First-principles data

* CCl4 adsorbed on hydroxylated α-Al2O3(0001), with 15.3 bridging OH per nm², coverage 0.73 per nm², intact: r²SCAN+rVV10 (remark: not checked against measurements) binding energy to the surface (negative if bound) -0.43 eV
* Si(001)-(2×1) surface covered with adsorbed hydrogen, gain peak (mostly the scissor of BH2 bonded to Ge and Si) in the infrared difference spectrum (after less before, reacting groups only, field normal to the surface, 20 cm-1 line width) of the step BH3(g) + H* → BH2* + H2(g) (at a surface Ge atom next to Si), simulation cell of 2.4 nm²: r²SCAN+rVV10 (remark: the product may have lower forms) ν̃_harm 1084 cm-1
* low-density amorphous structure of InGaZnO4 at 5.53 grams per cubic centimetre, In atom (bonded to 6 O; 2.69 Å from the defect) at interstitial H (charge -1; as a hydroxyl; nearest metals In at 2.5 Å, In at 2.7 Å, Zn at 2.7 Å, In at 2.7 Å and In at 2.9 Å): r2SCAN (remark: not checked against measurements; a learned potential made the glass; metals trap two of the electrons, and in HSE06 such forms are almost never as stable as charge +1; includes a lasting rearrangement of the glass; without the cell's charged background, about 0.2 eV higher per unit of positive charge; with the core hole its sign may differ) In 1s binding energy shift in the initial-state approximation, relative to the In mean in the pristine film -0.10 eV, initial-state indium 1s core-electron binding energy minus that of the same atom without the defect -0.05 eV
* HBr-adsorbed α-quartz SiO2(0001) (3.5 molecules/nm², initially bare with Si–O–Si termination), cell area 1.44 nm²: r²SCAN+rVV10 (remark: a rebuilt layer, which a real surface needn't reach) mean net Bader charge before modification, lifted surface O atoms bonded to 1 added H atoms -1.67 e, ⟨q_Bader⟩ after modification, lifted surface O bonded to 1 added H -1.44 e, average length on the unmodified surface of the back bonds to Si that stay intact, for surface O later lifted and bonded to 1 added H 1.606 Å, mean d(O–Si) of intact back bonds after modification (lifted surface O bearing 1 added H) 1.627 Å
* surface reaction SiCl3OH(ads) → SiCl3(ads) + OH(ads) on Mo3Si(110): non-spin-polarized r²SCAN+rVV10//rev-vdW-DF2 in VASP (remark: the same calculation in rev-vdW-DF2 missed its lab check; these minima needn't be the lowest) forward activation energy from the local minimum immediately preceding the transition state 0.157 eV, transition-state energy relative to the local minimum just after it on the reaction path 0.065 eV
* second transition state in the aqueous cleavage of the Si-O bond of Si(OH)-O at a corner of the cage Si4O6, whose other corners bear H (a cluster model of SiO2) by HF, 3 further explicit waters, etchant at 1 mol/L, associative path; at this point: Si-O breaks and H transfer: B3LYP-D4/C-PCM length of the Si–O bond to the leaving group 2.109 Å, magnitude of the unstable-mode frequency 617 cm-1
* dissociation of adsorbed Si2 into 2 adsorbed Si atoms on Al/Ir-terminated IrAl(110): harmonic transition-state theory on optB88-vdW//rev-vdW-DF2 (remark: the same calculation in rev-vdW-DF2 missed its lab check on barriers; the saddle is mainly another motion than the bond's breaking) lg(k_fwd/s⁻¹) at 200 °C 12.1, lg(k_fwd/s⁻¹) at 300 °C 12.2, lg(k_fwd/s⁻¹) at 400 °C 12.3, log10 of the reverse reaction rate per site in s⁻¹ at unit coverages and 300 °C 5.7
* c-CeO2(110) (fluorite, Fm-3m, free-standing slab, 8 cation layers), H2O adsorbed on both faces, 4 per 42 Å² on each: r²SCAN+rVV10 (remark: the same calculation in HSE06 missed its lab check; sensitive to the arrangement of H; the k-mesh can miss a band edge) ionisation potential from the bulk valence band maximum averaged over the two faces 6.67 eV